A Zn atom (bonded to 4 O; 3.36 Å from the defect) at an O vacancy holding one H (charge -1; as H on metal; the missing O was bonded to 1 Ga and 2 Zn; nearest metals Ga at 1.8 Å, Zn at 2.1 Å, In at 2.5 Å, Zn at 3.0 Å and Zn at 3.4 Å) in InGaZnO₄ (amorphous) was studied in r2SCAN meta-GGA (remark: such values missed their lab check; a learned potential made the glass; metals trap two of the electrons, and in HSE06 such forms are almost never as stable as charge +1; includes a lasting rearrangement of the glass), where its ⁶⁷Zn quadrupole coupling constant (C_Q) equals -21.4 MHz and its EFG tensor asymmetry equals 0.83.
Within HSE06 on r2SCAN geometries, a Zn atom (bonded to 4 O; 3.97 Å from the defect) at an O vacancy holding two H (charge +2; as one H on metal and a hydroxyl; the missing O was bonded to 4 Zn; nearest metals Zn at 2.1 Å, Zn at 2.2 Å, Zn at 2.3 Å, Zn at 2.8 Å and Zn at 3.7 Å) in amorphous Ga-Zn oxide (Ga:Zn = 1:5) (remark: such values missed their lab check; a learned potential made the glass) is found to have a ⁶⁷Zn quadrupole coupling constant (C_Q) of 19.1 MHz.
Within r2SCAN meta-GGA, a Zn atom (bonded to 4 O; 3.55 Å from the defect) at interstitial H (charge -1; as H on metal; nearest metals Zn at 1.7 Å, Zn at 1.8 Å, In at 2.8 Å, Zn at 2.9 Å and Zn at 3.1 Å) in amorphous In-Zn oxide (In:Zn = 1:1) (remark: such values missed their lab check; a learned potential made the glass; usually not the lowest form at this charge) is found to have a ⁶⁷Zn quadrupole coupling constant (C_Q) of 42.9 MHz and an EFG tensor asymmetry of 0.83.
A Zn atom (bonded to 5 O; 3.44 Å from the defect) at an O vacancy holding one H (charge -1; as H on metal; the missing O was bonded to 3 Ga; nearest metals Ga at 1.6 Å, Ga at 1.8 Å, Ga at 2.1 Å, Ga at 3.4 Å and Ga at 3.6 Å) in non-crystalline In–Ga–Zn oxide with [In]:[Ga]:[Zn] = 1:3:2 was studied in r2SCAN meta-GGA (remark: such values missed their lab check; a learned potential made the glass; metals trap two of the electrons, and in HSE06 such forms are almost never as stable as charge +1), where its ⁶⁷Zn quadrupole coupling constant (C_Q) equals -18.8 MHz and its EFG tensor asymmetry equals 0.63.
Within LAK on r2SCAN geometries, a Zn atom (neighbours O at 1.89, 1.93 and 1.97 Å; nearest metal Zn at 2.81 Å; 2.72 Å from the defect) at an O vacancy (charge +2; the missing O was bonded to 1 In and 3 Zn; nearest metals Zn at 2.0 Å, Zn at 2.2 Å, In at 2.4 Å, Zn at 2.7 Å and Zn at 3.3 Å) in amorphous In-Zn oxide (In:Zn = 1:2) (remark: such values missed their lab check; a learned potential made the glass; includes a lasting rearrangement of the glass) is found to have a ⁶⁷Zn quadrupole coupling constant (C_Q) of 48.9 MHz and an EFG tensor asymmetry of 0.50.
A Zn atom (bonded to 4 O; 3.68 Å from the defect) at an O vacancy (charge 0; the missing O was bonded to 2 In and 1 Ga; nearest metals Ga at 1.5 Å, In at 1.8 Å, Zn at 3.2 Å, In at 3.3 Å and Zn at 3.4 Å) in non-crystalline In–Ga–Zn oxide with [In]:[Ga]:[Zn] = 5:1:6 was studied in LAK on r2SCAN geometries (remark: such values missed their lab check; a learned potential made the glass; includes a lasting rearrangement of the glass), where its ⁶⁷Zn quadrupole coupling constant (C_Q) equals 12.6 MHz.
A Zn atom (bonded to 4 O at 1.82 to 2.32 Å) in amorphous In-Ga-Zn oxide (In:Ga:Zn = 2:1:2) (defect-free, quenched sample 2) was studied in HSE06 on r2SCAN geometries (remark: such values missed their lab check; a learned potential made the glass), where its ⁶⁷Zn quadrupole coupling constant (C_Q) equals -41.2 MHz.
A Zn atom (bonded to 4 O at 1.95 to 2.09 Å) in amorphous In-Ga-Zn oxide (In:Ga:Zn = 1:1:4) (defect-free, quenched sample 4) was studied in HSE06 on r2SCAN geometries (remark: such values missed their lab check; a learned potential made the glass), where its ⁶⁷Zn quadrupole coupling constant (C_Q) equals -19.2 MHz.